Simulation summary

beta-Ga2O3 (C2/m), C on O's site, charge 0, at a 3-fold site of O, Cs symmetry, atom: the defect's C, with 1 O and 3 Ga as neighbours by r2SCAN → single-atom spring constant k<sub>max</sub> along the stiffest direction with all other atoms clamped 27.6 eV/Å², self-force constant along the middle principal axis with the rest of the lattice frozen 25.2 eV/Å², on-site force constant along the softest direction (all other atoms fixed) 14.1 eV/Å²
one W adatom on W(110) with substitutional Mg at x = 0.25 in the first atomic layer by transition-state theory on RPBE with r2SCAN+rVV10's prefactor (remark: not checked against measurements; the added element's arrangement is assumed) → Γ<sub>hop</sub> per path in the easiest direction at 25 °C 1.6e-32 s⁻¹, Γ<sub>hop</sub> per path in the easiest direction at 100 °C 1.4e-23 s⁻¹, Γ<sub>hop</sub> per path in the easiest direction at 250 °C 2.3e-13 s⁻¹, Γ<sub>hop</sub> per path in the easiest direction at 400 °C 1.1e-07 s⁻¹
gaseous Zn(OAc), name: (acetato)zinc by ωB97X-D3(BJ) → vibrational zero-point energy 1.390 eV, lowest harmonic vibrational frequency 36 cm^-1, highest harmonic frequency 3196 cm^-1
m-O<sub>2</sub>Zr, O vacancy neighboring N at the O position (V<sub>O</sub>–N<sub>O</sub>), most favourable atomic arrangement for each defect charge by DD-r2SCAN (remark: not checked against measurements) → V<sub>rel</sub> (q = 0) 1.0 Å³
NTi (Fm-3m), under equibiaxial tensile strain in the (100) plane, relaxed along the normal by r2SCAN → min. phonon freq. (4% biaxial strain, small-supercell q-points, excl. Γ acoustic modes, imaginary if < 0) 2.14 THz
the reaction (Cp)* → cyclo[CCHCHCHCH]* + H* on Al/Ni-terminated NiAl(110) precovered with 12.8 Al per nm², 0.94 nm² cell by harmonic transition-state theory on RPBE//rev-vdW-DF2 → log10 k<sub>b</sub> (s⁻¹ per site, unit coverages) at 300 °C 5.1
fluorinated m-ZrO<sub>2</sub>(-111), F areal density 18.0 × 10¹⁴ cm⁻², reaction Zr(Me2amd)2* + 2 F* → Zr vacancy + ZrF2(Me2amd)2(g) (Me2amd = N,N'-dimethylacetamidinate) at a top Zr atom (originally bonded to already come out onto the surface, 6.4 Å from its site, and has 6 F), 1.33 nm² cell of a rebuilt version of the surface by r2SCAN+rVV10 (remark: not checked against measurements; includes a rearrangement of the surface; the surface has many rebuilt forms, and lower ones may exist; the surface is metastable, as it has a lower form) → energy change on desorption of the etch product 3.75 eV
Al<sub>2</sub>Ti (Cmmm), off-center Cl on the Al site, the 2d Al site, with the a axis shorter than b by r2SCAN → relaxation volume in a 216-site supercell 9.0 Å³, shortest defect–Ti distance 2.42 Å, distance of the Cl defect atom from the centre of its site 0.75 Å